Compound & Space group & System & Method & Remark & Result & observed \\
\hline
tetragonal calcium titanium oxide perovskite & - & - & HSE06 & - & lattice constant a 5.357 Å; lattice parameter c 7.747 Å; mass per unit volume 4.062 g cm⁻³; mean nearest-neighbour distance 2.037 Å; mean separation ⟨d⟩ between oxygen and its 2 closest neighbors 1.940 Å & a = 5.498, c = 7.783 Å (tetragonal I4/mcm, high-temperature phase, above 1498 K transition); CaTiO3 (perovskite, Pnma): density = 4.05 g/cm³ (synthetic) \\
Ga5P2Sb3 & Imm2 & (100) surface, 4.1 Å film & PBEsol+D3(BJ) & - & VBM depth below vacuum 5.03 eV & - \\
tetragonal Mg$_{4}$Rh$_{5}$Ge(110) slab & P4/mmm, No. 123 & film 8.6 angstroms in thickness & HSE06 & doubtful: it includes the strain energy of another functional's geometry & surface formation energy 1.61 J m-2 & - \\
Fe2Te & P-3m1 & Ru substituting for Fe (10-fold site), 1 in 16 & BEEF-vdW & - & substitution energy 0.12 eV & - \\
chalcopyrite ZnGeP2 & I-42d & Re substituting for Ge, 1 in 8 & PBEsol & doubtful & substitution energy 1.66 eV & - \\
tetragonal ordered Mg$_{2}$Hf$_{0.75}$Zr$_{0.25}$Pb & I4/mmm, No. 139 & - & r2SCAN & - & mass per unit volume 7.863 g cm⁻³; mean nearest-neighbour distance 3.105 Å; lattice constant a 8.794 Å; lattice parameter c 9.011 Å; mean separation ⟨d⟩ between hafnium and its 12 closest neighbors 3.133 Å; mean separation ⟨d⟩ between zirconium and its 12 closest neighbors 3.140 Å & - \\
rhombohedral InBiSe$_{2}$ & R$\bar{3}$m, No. 166 & - & r2SCAN & - & volume per atom 28.7 Å^3/atom & - \\
Mo4Co3 & Cmmm & neutral Mo-on-Co antisite, 28-atom cell & PBEsol & - & density of states within about 0.4 eV of the Fermi energy 1.066 states/eV per atom & - \\
tetragonal Ba$_{2}$Zn$_{7}$Al & P$\bar{4}$m2, No. 115 & Zn-site Au (AuZn) (site 4 of 5), dopant: Au, 14.3% & r²SCAN+SOC & - & density of states within about 0.4 eV of the Fermi energy 0.554 states/eV per atom & - \\
monoclinic NbMo$_{2}$SSe$_{5}$ & Cm, No. 8 & - & r²SCAN+D3(BJ) & - & lattice constant a 17.38 Å; lattice parameter b 3.346 Å; lattice parameter c 6.607 Å; mass per unit volume 6.429 g cm⁻³; mean nearest-neighbour distance 2.494 Å; β angle of the conventional unit cell 106.9 degrees & - \\
WMo2CrN4 & P-6m2 & - & BEEF-vdW & - & density of states within about 0.4 eV of the Fermi energy 0.564 states/eV per atom & - \\
tetragonal MoCuAl$_{4}$(101) slab & P4/mmm, No. 123 & film 10.1 angstroms in thickness & HISS & doubtful: it includes the strain energy of another functional's geometry & surface formation energy 1.43 J m-2 & - \\